DFT results

crystal; case; functional; remark; isotropic part of the ¹H hyperfine tensor [MHz]; smallest-magnitude eigenvalue of the ¹H hyperfine matrix [MHz]; ¹H hyperfine coupling tensor principal component (intermediate in magnitude) [MHz]; principal value of A(¹H) with the largest magnitude [MHz]
a-In–Ga–Zn–O with cation ratio In:Ga:Zn = 4:2:3; "H atom (neighbours Zn at 1.64 Å (which has 3 O), In at 2.15 Å (4 O); nearest O at 2.78 and 2.79 Å) at an O vacancy holding one H (charge 0; as H on metal; the missing O was bonded to 2 In and 2 Zn; nearest metals In at 1.9 Å, Zn at 2.2 Å, In at 2.3 Å, Zn at 2.3 Å and In at 3.3 Å)"; r2SCAN meta-GGA; "not checked against measurements; a learned potential made the glass; this form is never the stable one in HSE06"; 109; 107; 108; 113
a-In–Ga–Zn–O with cation ratio In:Ga:Zn = 3:2:1; "H atom (neighbours Ga at 1.63 Å (which has 4 O), In at 1.84 Å (4 O); nearest O at 2.34 and 2.35 Å) at an O vacancy with one H 3.1 Å away (charge 0; as H on metal; the missing O was bonded to 2 In and 2 Ga; the metals nearest to the vacant site are Zn at 2.2 Å, In at 2.2 Å, In at 2.3 Å, In at 2.5 Å and Ga at 3.6 Å)"; r2SCAN meta-GGA; "not checked against measurements; a learned potential made the glass; it may ionize in a larger cell; this form is never the stable one in HSE06"; 30.6; 29.5; 30.1; 32.1
Ga2O3 in the amorphous state; "H atom (neighbours Ga at 1.67 Å (which has 3 O), Ga at 1.97 Å (4 O); nearest O at 2.50 and 2.51 Å) at an O vacancy holding one H (charge 0; as H on metal; the missing O was bonded to 3 Ga; nearest metals Ga at 1.5 Å, Ga at 1.7 Å, Ga at 2.7 Å, Ga at 2.8 Å and Ga at 3.4 Å)"; HSE06 on r2SCAN geometries; "not checked against measurements; a learned potential made the glass; this form is never the stable one in HSE06"; 152; 145; 148; 164
amorphous InGaZnO4 with a low mass density of 5.24 g cm⁻³; "H atom (neighbours Ga at 1.72 Å (which has 4 O), Zn at 1.74 Å (3 O); nearest O at 2.48 and 2.61 Å) at an O vacancy holding one H (charge 0; as H on metal; the missing O was bonded to 2 Ga and 1 Zn; nearest metals Ga at 1.7 Å, Zn at 2.0 Å, Ga at 2.3 Å, Zn at 3.0 Å and Zn at 3.4 Å)"; r2SCAN meta-GGA; "not checked against measurements; a learned potential made the glass; it may ionize in a larger cell; this form is never the stable one in HSE06"; 10.9; 9.8; 10.1; 12.8
amorphous indium-zinc oxide (1:5 In:Zn); "H atom (neighbours Zn at 1.69 Å (which has 3 O), Zn at 1.76 Å (4 O); nearest O at 2.41 and 2.55 Å) at an O vacancy with one H 2.7 Å away (charge 0; as H on metal; the missing O was bonded to 1 In and 2 Zn; the metals nearest to the vacant site are In at 1.7 Å, Zn at 2.2 Å, Zn at 2.5 Å, Zn at 2.6 Å and Zn at 3.1 Å)"; HSE06 on r2SCAN geometries; "not checked against measurements; a learned potential made the glass; this form is never the stable one in HSE06"; 56.7; 55.0; 55.3; 59.9
amorphous gallium-zinc oxide (2:1 Ga:Zn); "H atom (neighbours Zn at 1.75 Å (which has 4 O); nearest O at 2.53 and 2.64 Å; H at 0.922 Å) at an O vacancy holding two H (charge +1; as H2; the missing O was bonded to 2 Ga and 2 Zn; nearest metals Ga at 2.2 Å, Ga at 2.3 Å, Zn at 2.3 Å, Zn at 2.4 Å and Zn at 3.4 Å)"; HSE06 on r2SCAN geometries; "not checked against measurements; a learned potential made the glass; this form is never the stable one in HSE06"; 180; 169; 171; 201
a-In–Ga–Zn–O with cation ratio In:Ga:Zn = 1:1:4; "H atom (neighbours Ga at 1.68 Å (which has 4 O), Zn at 1.71 Å (4 O), Zn at 2.20 Å (4 O); nearest O at 2.38 and 2.41 Å) at an O vacancy holding one H (charge 0; as H on metal; the missing O was bonded to 2 Ga and 2 Zn; nearest metals Ga at 1.8 Å, Zn at 1.8 Å, Zn at 2.5 Å, Ga at 2.6 Å and Zn at 3.3 Å)"; LAK on r2SCAN geometries; "not checked against measurements; a learned potential made the glass; it may ionize in a larger cell; this form is never the stable one in HSE06"; 7.9; 6.7; 7.2; 9.8